Calculated properties

Task: estimate the PBEsol result for HfO₂:Gd,Ge (antipolar Pbca, Gd = 12.5% of cations, Ge = 6.25% of cations, compensating V_O = 3.12% of O sites) (stress-free, one quasi-random Hf26Gd4Ge2O62 cell) (remark: not checked against measurements; a more distorted form of the stress-free antipolar phase is lower).
Answer: energy relative to the polar Pca21 phase 4.5 meV per formula unit

Q: What does r2SCAN give for the tetragonal (P42/nmc) phase of ZrO₂ doped with Cd on 3.12% of cation sites, with 1.56% of the O sites vacant for charge compensation (stress-free, one quasi-random Zr31CdO63 cell) (remark: the same calculation in r2SCAN+rVV10 missed its lab check)?
A: The energy relative to the polar Pca21 phase is 21.5 meV per formula unit.

Q: What does r2SCAN give for ZrO₂ in the tetragonal P42/nmc phase with 12.5% lutetium and 12.5% niobium substitution on the cation sublattice (stress-free, one quasi-random Zr24Lu4Nb4O64 cell) (remark: the same calculation in r2SCAN+rVV10 missed its lab check)?
A: The energy relative to the polar Pca21 phase is -6.5 meV per formula unit.

Q: What does r²SCAN+rVV10 give for non-polar orthorhombic Hf₀.₅Zr₀.₅O₂ (space group Pbcn) doped with 18.8 cat.% Ti (stress-free, one quasi-random Hf13Zr13Ti6O64 cell) (remark: not checked against measurements)?
A: The energy relative to the polar Pca21 phase is 24.0 meV per formula unit.

Task: estimate the PBEsol result for non-polar orthorhombic (Pbcn) HfO2 with Al on 12.5% of the cation sites, Ce on 6.25% of the cation sites and compensating vacancies on 3.12% of the O sites (stress-free, one quasi-random Hf26Al4Ce2O62 cell) (remark: not checked against measurements).
Answer: energy relative to the polar Pca21 phase 45.1 meV per formula unit

Task: estimate the r2SCAN result for Sn-doped antipolar orthorhombic Pbca HfO₂ with 18.8% of the cation sites occupied by Sn (stress-free, one quasi-random Hf26Sn6O64 cell) (remark: not checked against measurements).
Answer: energy relative to the polar Pca21 phase -7.1 meV per formula unit

Task: estimate the HSE06 on r²SCAN+rVV10 geometries result for the P21/c monoclinic phase of HfO₂ with Y dopants on 12.5% of cation sites and Nb co-dopants on 12.5% (stress-free, one quasi-random Hf24Y4Nb4O64 cell) (remark: not checked against measurements).
Answer: energy relative to the polar Pca21 phase -46.9 meV per formula unit

Q: What does r²SCAN+rVV10 give for non-polar orthorhombic (Pbcn) HfO2 with N on 6.25% of the anion sites and compensating vacancies on 3.12% of the O sites (stress-free, Hf32O58N4 cell) (remark: not checked against measurements)?
A: The energy relative to the polar Pca21 phase is 136.9 meV per formula unit.